Formula & Symmetry & Functional & Magnetic moment [μB per atom] \\
\hline
CdNp$_{2}$F$_{11}$ & Ibam, orthorhombic & r²SCAN+U & 0.36 \\